{"formula": "CaBa₂AsO₆", "sg": "Fm3̄m, cubic", "xc": "DFT (r2SCAN)", "interband ε2 (0.5 eV)": 4.6, "interband ε2 (0.75 eV)": 4.2, "interband ε2 (1 eV)": 2.2, "interband ε2 (1.25 eV)": 1.4, "interband ε2 (1.5 eV)": 0.36, "interband ε2 (2 eV)": 0.11}
{"formula": "Au₃PdLa₂Si₄", "sg": "P4̄m2, tetragonal", "xc": "DFT (r2SCAN)", "interband ε2 (0.5 eV)": 49, "interband ε2 (0.75 eV)": 28, "interband ε2 (1 eV)": 24, "interband ε2 (1.25 eV)": 20, "interband ε2 (1.5 eV)": 15, "interband ε2 (2 eV)": 19}
{"formula": "La₂NCl", "sg": "R3̄m, rhombohedral", "xc": "DFT (r2SCAN)", "interband ε2 (3 eV)": 1.7, "interband ε2 (5 eV)": 6.5}
{"formula": "SrLaIn", "sg": "Pnma", "xc": "DFT (r2SCAN)", "interband ε2 (0.5 eV)": 27, "interband ε2 (0.75 eV)": 27, "interband ε2 (1 eV)": 27, "interband ε2 (1.25 eV)": 34, "interband ε2 (1.5 eV)": 29, "interband ε2 (2 eV)": 19}
{"formula": "Pd₁₂MgLa₃", "sg": "P4/mmm, tetragonal", "xc": "DFT (r2SCAN)", "interband ε2 (0.5 eV)": 27, "interband ε2 (0.75 eV)": 13, "interband ε2 (1 eV)": 7.5, "interband ε2 (1.25 eV)": 7.8, "interband ε2 (1.5 eV)": 13, "interband ε2 (2 eV)": 17}
{"formula": "Zn₇Pt₄La₃", "sg": "C2/m, monoclinic", "xc": "DFT (r2SCAN)", "interband ε2 (3 eV)": 11, "interband ε2 (5 eV)": 6.6}
{"formula": "Bi₅ZnSr₂", "sg": "I4mm, tetragonal", "xc": "r²SCAN+rVV10", "interband ε2 (0.5 eV)": 107, "interband ε2 (0.75 eV)": 67, "interband ε2 (1 eV)": 49, "interband ε2 (1.25 eV)": 32, "interband ε2 (1.5 eV)": 24, "interband ε2 (2 eV)": 13}
{"formula": "InPtPdTi", "sg": "F4̄3m, cubic", "xc": "DFT (r2SCAN)", "interband ε2 (3 eV)": 12, "interband ε2 (5 eV)": 8.1}
{"formula": "rhombohedral AgSbTe₂", "xc": "r²SCAN+rVV10", "interband ε2 (0.5 eV)": 0.02, "interband ε2 (0.75 eV)": 1.3, "interband ε2 (1 eV)": 14, "interband ε2 (1.25 eV)": 41, "interband ε2 (1.5 eV)": 58, "interband ε2 (2 eV)": 78}
{"formula": "Ag₅Y₄La", "sg": "P4/mmm, tetragonal", "xc": "DFT (r2SCAN)", "interband ε2 (0.5 eV)": 60, "interband ε2 (0.75 eV)": 47, "interband ε2 (1 eV)": 28, "interband ε2 (1.25 eV)": 12, "interband ε2 (1.5 eV)": 8.4, "interband ε2 (2 eV)": 6.8}
{"formula": "ThCr2Si2-type Co₂SrSi₂", "sg": "I4/mmm, tetragonal", "xc": "DFT (r2SCAN)", "interband ε2 (0.5 eV)": 19, "interband ε2 (0.75 eV)": 21, "interband ε2 (1 eV)": 23, "interband ε2 (1.25 eV)": 25, "interband ε2 (1.5 eV)": 17, "interband ε2 (2 eV)": 13}
{"formula": "Zr₂HfCa₃As₆", "sg": "C2/m, monoclinic", "xc": "DFT (r2SCAN)", "interband ε2 (0.5 eV)": 1.6, "interband ε2 (0.75 eV)": 0.38, "interband ε2 (1 eV)": 6.5, "interband ε2 (1.25 eV)": 22, "interband ε2 (1.5 eV)": 21, "interband ε2 (2 eV)": 15}